Computed values

formula & space group & functional & result \\
\hline
(123)-oriented Ag$_2$BeSiO$_4$ surface & I-4 & r²SCAN & surface energy γ 0.89 J m⁻² \\
HfW2O6 & P21/c & r2SCAN+rVV10 & net magnetization 0.00 μB per atom \\
(012)-oriented LiTlBr$_4$ surface & P2$_1$/c & r2SCAN+rVV10 & surface energy γ 0.16 J m⁻² \\
CoGaAl & Cc & r²SCAN & computed E$_g$ 0.00 eV \\
CoNbF$_6$ & P2$_1$/c & r2SCAN+U & ρ 3.83 g cm⁻³; formation energy with respect to competing phases 41 meV atom⁻¹ \\
Au$_2$Si$_3$Bi & C2/m & r²SCAN & net magnetization 0.00 μB per atom \\
Hf2PNSe & P21/m & r2SCAN+rVV10 & computed E$_g$ 0.00 eV \\
Y$_8$Cu$_4$MnFe$_3$O$_{20}$ & Pm & r2SCAN+U & formation energy per atom -2.79 eV/atom \\